## α-cristobalite SiO2(101) with 4.9 single silanols per nm², reaction O-Fe(acac)2* + H2O → O-Fe(OH)(acac)* + Hacac (co-reactant's ligand exchange; following O-H* + Fe(acac)3 → O-Fe(acac)2* + Hacac; the grafted Fe is bonded to one O of the surface), 1.63 nm² cell
ωB97M-V//r2SCAN+rVV10 results
remark: r2SCAN+rVV10 missed its lab check on barriers; a higher saddle may lie on the way; a lower path may exist
transition-state energy relative to the adsorbed state: 1.07 eV
TS energy vs. separated reactants: 0.30 eV
E_a,rev (from adsorbed products): 0.16 eV
energetic span δE, max(E_j − E_i) with state j after state i, desorption included: 1.65 eV